Computed values

With r²SCAN+rVV10 with HSE06 band edges, we obtain for Sb(In) in InAlSb2 (I-42d) (at the chemical potential limit most favorable to the defect) (remark: further charges may be stable) a formation energy with Fermi level at valence band top (charge +2) of 0.49 eV, a formation energy with Fermi level at valence band top (charge +1) of 0.74 eV and a formation energy with Fermi level at valence band top (charge 0) of 1.40 eV.

Calculations on the (102) surface of Ag2InGaS4 (I-4) (outermost layer Ag2InGaS3, subsurface S and, on the other side, outermost layer S, subsurface Ag2InGaS3) with DFT (r2SCAN) yield a mean surface energy of 0.50 J/m², a filled surface states above valence top of 0.27 eV and a mean tensile surface stress averaged over directions of 0.2 N/m.

With hybrid DFT (HSE06), we obtain for a nearest-neighbor N(O)–Na(i) pair in alpha-quartz silicon(IV) oxide (P3221) a transition level above valence band (+1/0) of 2.56 eV and a transition level below conduction band (+1/0) of 5.23 eV.

With DFT (r2SCAN), we obtain for the (010) surface of TmP5 (P21/m) (ending in half a plane of TmP over P, from the bulk band edges) (remark: 4f levels left out) an electron affinity of 4.6 eV.

Calculations on Ni(PF6)2 (P-1) with r²SCAN+U+rVV10 yield an exfoliation energy of 14.9 meV/Å², an exfoliation energy of 21 meV/atom, a layer ionisation energy of 10.72 eV and a layer electron affinity of 5.59 eV.

With DD-RSH-CAM, we obtain for H(i) in cadmium silicon diphosphide chalcopyrite a transition level above valence band (+1/-1) of 1.52 eV and a transition level below conduction band (+1/-1) of 0.52 eV.

Calculations on the (100) surface of Y3BiO3 (C2/m) (outermost layer O, subsurface YBi, from the bulk band edges) with hybrid DFT (HSE06) yield an ionization energy of 2.7 eV.

Calculations on the (001) surface of Tb2Al3Si2 (C2/m) (ending in half a plane of Al over Al and Tb) with DFT (r2SCAN) yield a surface energy of 1.2 J/m2.

With r²SCAN with HSE06 band edges, we obtain for Nb(Mo) in BaMo4O8(PO4)2 (I-42m) a unpaired electrons (charge +1) of 0.00, a unpaired electrons (charge 0) of 1 and a unpaired electrons (charge -1) of 0.00.

With hybrid DFT (HSE06), we obtain for a nearest-neighbor Mo(In)–Sn(In) pair in bixbyite diindium trioxide a transition level above valence band (+4/+3) of 1.27 eV, a transition level below conduction band (+4/+3) of 1.33 eV, a transition level above valence band (+3/+2) of 2.04 eV and a transition level below conduction band (+3/+2) of 0.56 eV.

Calculations on Ga(i) in calcium selenogallate (I422) with r²SCAN+rVV10 with HSE06 band edges yield a zero phonon line (electron capture at charge +2) of 2.46 eV, a relaxation energy (electron capture at charge +2) of 0.53 eV, a mean phonon energy (electron capture at charge +2) of 17 meV, a lower bound on the Huang Rhys factor (electron capture at charge +2) of 31.7, a classical barrier to nonradiative capture (electron capture at charge +2) of 1.76 eV and an emission peak if radiative (electron capture at charge +2) of 1.93 eV.

With DFT (r2SCAN), we obtain for the (001) surface of PrCo2In (Pmma) (ending in In over Pr) a tensile surface stress averaged over directions of 0.8 N/m.

Calculations on the (001) surface of silver(I) disulfate (P-1) (outermost layer O, subsurface Ag, from the bulk band edges) with DFT (r2SCAN) yield an electron affinity of 3.7 eV.

With DFT (r2SCAN), we obtain for a disordered solid solution of MgxZn1−xV2O6 (x = 0.357) (C2/m) a mean nearest neighbour distances (Mg–O) of 2.13 Å and a mean nearest neighbour distances (Zn–O) of 2.13 Å.

With DFT (r2SCAN), we obtain for neutral Vac(Si) in Cr3Si-type Nb3Si (in the silicon-rich limit) (remark: ends as Nb on Si's site beside a vacancy of Nb) a formation energy of 3.5 eV.

With DFT (r2SCAN), we obtain for a neutral P vacancy in Pd5SnP (P4/mmm) (P-rich) a formation energy of 2.0 eV.

With hybrid DFT (HSE06), we obtain for F(O) in Li4WO5 (P-1) (Wyckoff position 2i (0.28, 0.01, 0.25)) (remark: further charges may be stable) a transition level above valence band (+1/-1) of 4.16 eV and a transition level below conduction band (+1/-1) of 0.90 eV.

Calculations on the (100) surface of Bi13O20 (I23) (outermost layer 2 O, subsurface 4 Bi, from the bulk band edges) with DFT (r2SCAN) yield an electron affinity of 4.2 eV.

Calculations on the (10-11) surface of Y10Ge3Sb3 (P-62m) (outermost layer a half layer of YGe, subsurface Y) with DFT (r2SCAN) yield a work function of 3.1 eV.

With r²SCAN+U, we obtain for the (11-20) surface of Zn4CoO5 (P3m1) (ending in Zn4CoO5 over Zn4CoO5, pattern: 2 of 2 that end so) a tensile surface stress averaged over directions of -0.6 N/m.

Calculations on K(Ba) in Ba3In2P4 (C2/c) (at (0.12, 0.37, 0.54), Wyckoff 8f, defect E_form minimized over allowed chemical potentials) with r²SCAN+rVV10 with HSE06 band edges yield a formation energy with Fermi level in mid gap of -0.06 eV.

With r²SCAN with HSE06 band edges, we obtain for Lu(Nb) in scheelite lutetium orthoniobate (remark: further charges may be stable) an emission width at 300 K (electron capture at charge -1) of 0.69 eV.

With hybrid DFT (HSE06), we obtain for the (001) surface of Cs2MgCl4 (Pnma) (outermost layer Cs, subsurface 2 Cl, from the bulk band edges) an electron affinity of 0.8 eV.

Calculations on the (100) surface of Cs2MnBr4 (Pnma) (ending in Cs over 2 Br, Br, Mn and Cs, from the bulk band edges) with hybrid DFT (HSE06) yield an electron affinity of 1.8 eV.

Calculations on the (20-1) surface of Sb2AsS2 (C2/m) (outermost layer Sb, subsurface SbAsS, from the bulk band edges) with hybrid DFT (HSE06) yield an electron affinity of 3.8 eV.

Calculations on a neutral S vacancy in Cu2HgIn2S5 (Cm) (site 2a at 0.9 0 0.12, S-rich) with DFT (r2SCAN) yield a formation energy of 1.4 eV.

With r²SCAN with HSE06 band edges, we obtain for Mn on Ga's site in Sr3GaN3 (P63/m) (remark: further charges may be stable; Its formation energy is below zero at every Fermi level, so either the crystal takes up this defect in bulk, or a competing phase that would limit it isn't listed) a transition level above valence band (+2/+1) of 0.83 eV and a transition level below conduction band (+2/+1) of 0.59 eV.

Calculations on O(Te) in cubic cadmium(II) telluride (at the chemical potential limit most favorable to the defect) with r²SCAN+rVV10 with HSE06 band edges yield a formation energy with Fermi level at valence band top (charge 0) of 1.20 eV, a formation energy with Fermi level at valence band top (charge -1) of 2.81 eV and a formation energy with Fermi level at valence band top (charge -2) of 4.82 eV.

Calculations on In(Zn) in α-zinc metaphosphate (C2/c) with r²SCAN with HSE06 band edges (remark: further charges may be stable) yield an emission width at 300 K (hole capture at charge -1) of 0.79 eV.

With r²SCAN with HSE06 band edges, we obtain for Cu(Mg) in alpha-trimagnesium diarsenide (remark: further charges may be stable) an emission width at 300 K (electron capture at charge 0) of 0.26 eV.

With DFT (r2SCAN), we obtain for the (0001) surface of Zr2SnC MAX phase (P63/mmc) (ending in Sn over Zr) a work function of 5.2 eV.

With PBE0, we obtain for N(O) in m-hafnium(IV) oxide (remark: the host may rearrange around N_O(+6); N_O(+6) may not be converged; N_O(+5) may not be converged) a transition level above valence band (+6/+5) of 0.60 eV.